DFT results

With DFT-r2SCAN, we obtain for a (010)-oriented surface of InGaAl₃Sb₅ [Cm] (6.6 Å film) an IP of 5.04 eV.
With HSE12s, we obtain for the (110) surface of Ag2Cu3F8 [C2/m] (15.3 Å film) (remark: doubtful: the cells may differ in a second way, such as a distortion that only some of them made, so their differences needn't come from the stated change) an IP of 8.31 eV.
Calculations on the (100) surface of Hg4ZnSe2Te3 [Imm2] (8.9 Å film) with r2SCAN+D3(BJ) yield an IP of 5.21 eV.
Calculations on a sheet of ZrSSe with HSE03 (remark: doubtful) yield an IP of 6.13 eV.
Calculations on a (100)-oriented surface of Ba₄SbTe₂Cl [I4/mmm] (3.4 Å film) with N12 yield an IP of 2.76 eV.
With DFT (LDA), we obtain for a (010)-oriented surface of Cd₂HgSe₂Te [Cm] (11.0 Å film) an IP of 5.56 eV.
With DFT-r2SCAN, we obtain for a (101̄0)-oriented surface of MgCuP [P6̄2m] (21.7 Å film) an IP of 2.93 eV.
With DFT-PBEsol, we obtain for a (112̄0)-oriented surface of ScAgTe₂ [R3m] (4.2 Å film) an IP of 5.53 eV.
With mBEEF, we obtain for a (010)-oriented surface of HfH₂Se₂ [C2/m] (11.4 Å film) an IP of 6.14 eV.
Calculations on a (110)-oriented surface of lithium chloride [P4₂/mnm] (11.6 Å film) with DFT-HSE06 yield an IP of 6.81 eV.
With rSCAN, we obtain for the (001) surface of wolframite-type InVO4 [P2/c] (9.8 Å film) an IP of 7.14 eV.
With HISS, we obtain for the (110) surface of LaLu2AlO6 [Pmn21] (9.3 Å film) an IP of 5.55 eV.
Calculations on a (112̄0)-oriented surface of Sr₂PtNiO₆ [R3̄] (11.1 Å film) with DFT-r2SCAN yield an IP of 5.59 eV.
With DFT-r2SCAN, we obtain for a (110)-oriented surface of NaBa₂RuO₆ [Fm3̄m] (5.8 Å film) an IP of 4.59 eV.
Calculations on a (010)-oriented surface of Sc₅AlN₆ [Cmmm] (19.8 Å film) with DFT-PBEsol yield an IP of 3.38 eV.
With TM, we obtain for a (112̄0)-oriented surface of Rb₄SeTe [R3̄m] (5.8 Å film) an IP of 3.28 eV.